Simulation summary

| crystal | space group | case | theory | remark | result |
|---|---|---|---|---|---|
| HfCoGe2 | P4/nmm | +3% biaxial strain in the (110) plane | HSE06 | - | strain energy Es 25.99 meV atom⁻¹; direction-averaged in-plane stress σip (positive for tension) 8.474 GPa |
| zincblende cadmium telluride | F-43m | [110] axis strained uniaxially by -0.8% | LDA | - | strain energy Es 0.314 meV atom⁻¹; uniaxial stress (tension positive) -0.354 GPa |
| SnGe3S2Se2 | R3m | (0001) biaxial strain, ε∥ = -1.5%, ε⊥ = 0 | SG4 | - | strain energy Es 4.715 meV atom⁻¹; direction-averaged in-plane stress σip (positive for tension) -2.288 GPa |
| RuCo2NiSi8 (ruthenium cobalt nickel silicide) | P4/mmm | (001) biaxial strain, ε∥ = +3%, ε⊥ = 0 | GFN1-xTB (tight binding) | doubtful: it relaxed to a cell whose proportions differ from the given one's by over 8% | strain energy Es 23.00 meV atom⁻¹; direction-averaged in-plane stress σip (positive for tension) 7.498 GPa |
| In3Al2As5 (indium aluminum arsenide) | R3m | [0001] axis strained uniaxially by +3% | MACE-MPA-0 (machine-learned potential) | - | strain energy Es 6.646 meV atom⁻¹; uniaxial stress (tension positive) 2.624 GPa |
| β-MnNi | - | [111] axis strained uniaxially by +3% | MEAM (force field) | - | strain energy Es 6.957 meV atom⁻¹; uniaxial stress (tension positive) 6.205 GPa |
| Mg3STe2 | P-3m1 | +1% biaxial strain in the (10-10) plane | PBEsol | - | strain energy Es 1.583 meV atom⁻¹; direction-averaged in-plane stress σip (positive for tension) 1.093 GPa |
| orthorhombic perovskite potassium niobate | - | biaxially strained by +0.8% in the (010) plane | PET-OMat-S+D3(BJ) (machine-learned potential) | - | strain energy Es 1.603 meV atom⁻¹; direction-averaged in-plane stress σip (positive for tension) 2.359 GPa |
| GeSi7 | P-4m2 | biaxially strained by +3% in the (001) plane | Tersoff (force field) | - | strain energy Es 15.61 meV atom⁻¹; direction-averaged in-plane stress σip (positive for tension) 4.011 GPa |
| InAl4N2P3 | R3m | +3% biaxial strain in the (10-10) plane, other dimensions held | SevenNet-l3i5 (machine-learned potential) | - | strain energy Es 18.38 meV atom⁻¹; direction-averaged in-plane stress σip (positive for tension) 5.361 GPa |
| NaZnAsO4 (sodium zinc arsenate) | I-4 | [100] axis strained uniaxially by +1% | PBEsol | - | strain energy Es 0.159 meV atom⁻¹; uniaxial stress (tension positive) 0.356 GPa |
| Sn3Ge8Pb | P3m1 | -2.25% biaxial strain in the (11-20) plane, other dimensions held | r2SCAN+rVV10 | - | strain energy Es 13.27 meV atom⁻¹; direction-averaged in-plane stress σip (positive for tension) -3.692 GPa |